Calculated properties

At the DFT (PBEsol) level, YScInN3 (100) (space group C2/m, No. 12) (thickness t = 14.7 Å) shows an ionization energy of 3.24 eV.

At the DFT (PBE) level, the (11-20) surface of AlBN2 (space group P3m1) (7.1 Å film) shows an ionization energy of 4.95 eV.

According to r2SCAN meta-GGA, the (11-20) surface of MgSiN2 (space group R-3m) (7.1 Å film) has an ionization energy of 4.27 eV.

At the HSE06@PBE level, the (110) surface of LiGaO2 (space group P4/mmm) (8.5 Å film) shows an ionization energy of 7.05 eV.

According to HSE06 hybrid DFT, a two-dimensional (2D) nanosheet of SiGe3H (outermost H replaced by Br) has an ionization energy of 5.76 eV.

According to HSE06@PBE, MgPbSeTe (11-20) (space group R3m, No. 160) (thickness t = 8.5 Å) has an ionization energy of 5.43 eV.

At the DFT-LDA level, a two-dimensional (2D) nanosheet of 1T-hafnium(IV) selenide (3-layer-thick film) shows an ionization energy of 5.68 eV.

At the HSE06@PBE level, Sr4As2O (100) (space group I4/mmm, No. 139) (thickness t = 9.7 Å) shows an ionization energy of 3.04 eV.

According to HSE06@PBE, the (100) face of low cristobalite (silicon(IV) oxide) (thickness t = 7.6 Å) has an ionization energy of 9.39 eV. As measured, SiO2 (amorphous) has an ionisation energy of 9.4 eV.

According to PBEsol+D3, a two-dimensional (2D) nanosheet of InSbSTe2 (space group R3m, No. 160) (3-layer-thick film) (remark: doubtful) has an ionization energy of 5.20 eV.

At the DFT (PBEsol) level, the (010) surface of B3AlP2As2 (space group Cm) (3.4 Å film) shows an ionization energy of 5.51 eV.

At the PBEsol+D3(BJ) level, CdZnSe2 (11-20) (space group P3m1, No. 156) (thickness t = 10.3 Å) shows an ionization energy of 5.73 eV.

At the rSCAN level, h-magnesium monoxide (10-10) (space group P63/mmc, No. 194) (thickness t = 12.2 Å) shows an ionization energy of 5.59 eV. Experimentally, MgO (Fm-3m) has an ionisation energy of 6.7 eV (MIES).

At the DFT (PBE) level, CaLiAs (10-10) (space group P-62m, No. 189) (thickness t = 6.2 Å) shows an ionization energy of 3.11 eV.

At the PBE0@PBE level, TeSe5 (100) (space group C2, No. 5) (thickness t = 10.5 Å) shows an ionization energy of 6.44 eV.

According to DFT (PBEsol), zincblende SiGe (110) (7.8 Å layer with hydrogen surface passivation) has an ionization energy of 4.54 eV.